Computed values

We ran GFN1-xTB (tight binding) on ordered Si0.5Ge0.5 (space group P-6m2, No. 187) (-1.6% axial strain in the [11-20] direction) and found that its energy difference ΔE with respect to the unstrained lattice is 2.202 meV/atom and its σ_uniaxial (tensile > 0) is -1.903 GPa.
When a 2D form of germanium monophosphide (+1.5% in-plane biaxial strain) is calculated with DFT-LDA, the energy difference ΔE with respect to the unstrained lattice is 4.347 meV/atom and the average in-plane stress σ_2D (+ tensile, − compressive) is 1.449 N/m.
When Pd3Ni5 (space group I4/mmm, No. 139) (+0.5% equibiaxial strain in (001)) is calculated with MACE-MPA-0 (machine-learned potential), the energy difference ΔE with respect to the unstrained lattice is 0.382 meV/atom and the average in-plane stress (σ_xx + σ_yy)/2 (tensile > 0) is 0.948 GPa.
We ran PET-OMat-S (machine-learned potential) on Cu3NiRu (space group I4mm, No. 107) (-1.6% equibiaxial strain in (110)) and found that its energy difference ΔE with respect to the unstrained lattice is 3.651 meV/atom and its average in-plane stress (σ_xx + σ_yy)/2 (tensile > 0) is -3.157 GPa.
We ran GGA-PBE on MgPb2TeO6 (space group Fm-3m) (+1% biaxial strain in the (001) plane, other dimensions held) and found that its energy difference ΔE with respect to the unstrained lattice is 1.920 meV/atom and its average in-plane stress (σ_xx + σ_yy)/2 (tensile > 0) is 2.648 GPa.
We ran r²SCAN+D3(BJ) on ordered Sn0.5Ge0.5Se2 (space group P-3m1, No. 164) (-1.2% axial strain in the [0001] direction) and found that its energy difference ΔE with respect to the unstrained lattice is 0.407 meV/atom and its σ_uniaxial (tensile > 0) is -0.367 GPa.
We ran DFT-LDA on ordered HgTe0.75Se0.25 (space group P-43m, No. 215) (+0.8% axial strain in the [110] direction) and found that its energy difference ΔE with respect to the unstrained lattice is 0.209 meV/atom and its σ_uniaxial (tensile > 0) is 0.300 GPa.
We ran MACE-MPA-0 (machine-learned potential) on ordered PtGe0.25Si0.75 (space group Pm, No. 6) (-1% axial strain in the [010] direction) and found that its energy difference ΔE with respect to the unstrained lattice is 0.623 meV/atom and its σ_uniaxial (tensile > 0) is -1.289 GPa.
When alpha-titanium nitride bromide (-4.5% axial strain in the [001] direction) is calculated with vdW-DF-C09, the energy difference ΔE with respect to the unstrained lattice is 5.980 meV/atom and the σ_uniaxial (tensile > 0) is -2.560 GPa.
We ran SevenNet-l3i5 (machine-learned potential) on In5Ni6Pd (space group Imm2, No. 44) (+1% equibiaxial strain in (001)) and found that its energy difference ΔE with respect to the unstrained lattice is 1.575 meV/atom and its average in-plane stress (σ_xx + σ_yy)/2 (tensile > 0) is 1.471 GPa.
We ran PET-OMat-S+D3(BJ) (machine-learned potential) on Ga2AgLiS4 (space group I-42m, No. 121) (+2.4% equibiaxial strain in (001)) and found that its energy difference ΔE with respect to the unstrained lattice is 5.817 meV/atom and its average in-plane stress (σ_xx + σ_yy)/2 (tensile > 0) is 1.896 GPa.
We ran SevenNet-l3i5 (machine-learned potential) on Nb2BiTaLi4O12 (space group R3, No. 146) (-1.5% axial strain in the [0001] direction) and found that its energy difference ΔE with respect to the unstrained lattice is 1.289 meV/atom and its σ_uniaxial (tensile > 0) is -2.425 GPa.
We ran PET-OMAD-S (machine-learned potential) on ordered Ga0.5Al0.5N (space group P3m1, No. 156) (-2.4% (0001) biaxial strain, out-of-plane dimension fixed) and found that its energy difference ΔE with respect to the unstrained lattice is 19.66 meV/atom and its average in-plane stress (σ_xx + σ_yy)/2 (tensile > 0) is -12.66 GPa.
When ordered W0.5Mo0.5Se2 (space group P-3m1, No. 164) (-1.5% equibiaxial strain in (0001)) is calculated with rev-vdW-DF2, the energy difference ΔE with respect to the unstrained lattice is 6.730 meV/atom and the average in-plane stress (σ_xx + σ_yy)/2 (tensile > 0) is -3.475 GPa.
We ran GFN1-xTB (tight binding) on ordered W0.5Mo0.5S2 (space group P-3m1, No. 164) (-3% (0001) biaxial strain, out-of-plane dimension fixed) and found that its energy difference ΔE with respect to the unstrained lattice is 22.40 meV/atom and its average in-plane stress (σ_xx + σ_yy)/2 (tensile > 0) is -7.361 GPa.
When ordered GaTe0.5Se0.25S0.25 (space group P3m1, No. 156) (-2.4% equibiaxial strain in (0001)) is calculated with PBE+D3(BJ), the energy difference ΔE with respect to the unstrained lattice is 9.383 meV/atom and the average in-plane stress (σ_xx + σ_yy)/2 (tensile > 0) is -2.482 GPa.
When ordered Ge0.3Si0.7 (space group Cm, No. 8) (+2.4% axial strain in the [100] direction) is calculated with PET-OMAD-S (machine-learned potential), the energy difference ΔE with respect to the unstrained lattice is 4.691 meV/atom and the σ_uniaxial (tensile > 0) is 2.969 GPa.
We ran PET-OMat-S (machine-learned potential) on ordered In0.5Ga0.5Se0.5Te0.5 (space group Ima2, No. 46) (-1.2% equibiaxial strain in (001)) and found that its energy difference ΔE with respect to the unstrained lattice is 1.160 meV/atom and its average in-plane stress (σ_xx + σ_yy)/2 (tensile > 0) is -0.574 GPa.
We ran MACE-MPA-0 (machine-learned potential) on CsCl-type AlPd (+0.5% equibiaxial strain in (110)) and found that its energy difference ΔE with respect to the unstrained lattice is 0.520 meV/atom and its average in-plane stress (σ_xx + σ_yy)/2 (tensile > 0) is 1.146 GPa.
When InGaP2 (space group P3m1) (+2% uniaxial strain along [11-20]) is calculated with GGA-PBEsol, the energy difference ΔE with respect to the unstrained lattice is 2.832 meV/atom and the σ_uniaxial (tensile > 0) is 1.992 GPa.
When PtHfS4 (space group P2/m, No. 10) (+1% equibiaxial strain in (100)) is calculated with optB86b-vdW, the energy difference ΔE with respect to the unstrained lattice is 1.706 meV/atom and the average in-plane stress (σ_xx + σ_yy)/2 (tensile > 0) is 1.417 GPa.
We ran PET-OMAD-S (machine-learned potential) on ordered K0.5Na0.5AlTe2 (space group I422, No. 97) (-1.5% axial strain in the [001] direction) and found that its energy difference ΔE with respect to the unstrained lattice is 1.299 meV/atom and its σ_uniaxial (tensile > 0) is -0.955 GPa.
When SmAsO4 (space group I41/a) (-3.6% uniaxial strain along [100]) is calculated with MACE-MPA-0 (machine-learned potential), the energy difference ΔE with respect to the unstrained lattice is 7.588 meV/atom and the σ_uniaxial (tensile > 0) is -5.079 GPa.
When Nb3CoS6 (space group P6_322, No. 182) (+3% (0001) biaxial strain, out-of-plane dimension fixed) is calculated with SevenNet-0 (machine-learned potential), the energy difference ΔE with respect to the unstrained lattice is 22.09 meV/atom and the average in-plane stress (σ_xx + σ_yy)/2 (tensile > 0) is 6.591 GPa.
When WNbCN (space group P3m1, No. 156) (+2.4% (0001) biaxial strain, out-of-plane dimension fixed) is calculated with PET-OMAD-S (machine-learned potential), the energy difference ΔE with respect to the unstrained lattice is 24.94 meV/atom and the average in-plane stress (σ_xx + σ_yy)/2 (tensile > 0) is 14.84 GPa.
When a 2D form of GeSSe (-0.8% in-plane biaxial strain) is calculated with GGA-PBE, the energy difference ΔE with respect to the unstrained lattice is 1.533 meV/atom and the average in-plane stress σ_2D (+ tensile, − compressive) is -0.850 N/m.
We ran MEAM (force field) on NiPt7 (space group P2/m, No. 10) (-2% equibiaxial strain in (001)) and found that its energy difference ΔE with respect to the unstrained lattice is 14.08 meV/atom and its average in-plane stress (σ_xx + σ_yy)/2 (tensile > 0) is -8.071 GPa.
When MoSeTe (space group P-6m2, No. 187) (uniaxially strained by +2.25% along [1-100], zero transverse strain) is calculated with optB88-vdW, the energy difference ΔE with respect to the unstrained lattice is 5.013 meV/atom and the σ_uniaxial (tensile > 0) is 2.876 GPa.
When Ga3NO3 (space group R-3m) (-1% uniaxial strain along [11-20]) is calculated with GGA-PBE, the energy difference ΔE with respect to the unstrained lattice is 0.918 meV/atom and the σ_uniaxial (tensile > 0) is -2.573 GPa.
When lithium tetrathiophosphate (space group I-42m, No. 121) (+2% axial strain in the [110] direction) is calculated with r2SCAN meta-GGA, the energy difference ΔE with respect to the unstrained lattice is 0.734 meV/atom and the σ_uniaxial (tensile > 0) is 0.590 GPa.
We ran MACE-MPA-0 (machine-learned potential) on Cu2CoTi (space group Pmmm, No. 47) (+0.75% axial strain in the [100] direction) and found that its energy difference ΔE with respect to the unstrained lattice is 0.209 meV/atom and its σ_uniaxial (tensile > 0) is 0.697 GPa.
When a 2D form of ordered W0.5Mo0.5O3 (-1.6% in-plane biaxial strain) is calculated with PET-MAD-S 1.6 (machine-learned potential), the energy difference ΔE with respect to the unstrained lattice is 7.866 meV/atom and the average in-plane stress σ_2D (+ tensile, − compressive) is -4.607 N/m.